| compound | symmetry | system | method | remark | result |
|---|---|---|---|---|---|
| LuBiO4 | I41/amd, #141 | - | HSE06 | doubtful: the cell is unstable against strain in DFT | G_H 32.31 GPa; Hill Young's modulus E_H 89.34 GPa; second-order elastic constant C11 203.3 GPa; second-order elastic constant C12 52.42 GPa; second-order elastic constant C13 92.62 GPa; second-order elastic constant C33 296.8 GPa |
| CClN | P4/nmm, #129 | - | r²SCAN+rVV10 | - | CBM effective mass 0.80 m0 |
| MgHg5Te6 | P3m1, #156 | +1.5% [11-20] uniaxial strain | HSE06 | - | computed VBM–CBM gap 0.20 eV |
| C2F3N | Cmc21, #36 | at a pressure of 3 GPa | LDA | - | CBM effective mass 2.00 m0 |
| InAg2Sn4 | C2/m, #12 | - | vdW-DF-cx | doubtful: it includes the strain energy of another functional's geometry | E_f 0.02 eV/atom |
| AuMgBi | P3m1, #156 | - | MACE-MPA-0 (machine-learned potential) | - | E_f -0.19 eV/atom |
| CsGeF3 | R3c, #161 | - | PBEsol | without LO-TO splitting | highest Γ-point phonon frequency 525 1/cm |
| Nb2RuAl3 | P63/mmc | - | r2SCAN | - | second-order elastic constant C33 291.2 GPa; second-order elastic constant C44 114.1 GPa; polycrystalline Poisson's ratio ν (Hill average) 0.265; longitudinal wave velocity of the polycrystalline aggregate 6.880 km/s; polycrystalline transverse sound velocity 3.892 km/s; Θ_D (elastic) 517.4 K |